First-principles data

At the LDA level, IrZn2Ge (P63/mmc, No. 194) shows a DOS within ~0.2 eV of E_F of 0.200 states/eV per atom.
According to WC, HfTiBr6 (Fm-3m, No. 225) (remark: not the ground state) has a total magnetic moment per atom of 0.25 Bohr magnetons per atom.
According to PBEsol, Fe3Mn3Pt2Ni2 (Pm, No. 6) has a volumetric mass density of 11.57 g/cm³, a mean nearest-neighbour distance of 2.437 angstrom, an a-axis length of 6.507 angstrom, a b-axis length of 2.804 angstrom, a lattice constant c of 6.609 angstrom and a conventional-cell β of 90.99 °.
At the HSE06 level, Ti5Mo3 (P4/mmm, No. 123) shows a DOS within ~0.2 eV of E_F of 0.933 states/eV per atom.
At the HSE06 level, Yb4SiSe3 (I4/mmm, No. 139) shows a calculated E_gap of 0.00 eV.
At the PBEsol level, BaZrO3 (I4/mcm, No. 140) (sheared by +6.75% between the [100] and [001] axes) shows a lowest photon energy hν with α ≥ 10 μm⁻¹ of 3.961 eV, a reflectance at 589 nm of 16.20 %, a refractive index at a wavelength of 589 nm of 2.347, a 589 nm extinction coefficient of 0.000, a refractive index at a wavelength of 193 nm of 2.205 and a 193 nm extinction coefficient of 1.492.
At the SevenNet-l3i5 (machine-learned potential) level, IrGe4 (P3121, No. 152) (+1% strain applied along the [11-20] axis) shows a ΔE vs. the undeformed cell of 0.330 meV atom⁻¹ and a tension-positive uniaxial stress of 0.564 GPa.
At the PET-MAD-S 1.6 (machine-learned potential) level, Hf2MoSiC4 (P3m1) (P3m1 order with 30% unlike pairs) shows a Debye temperature derived from elastic moduli of 413.9 K.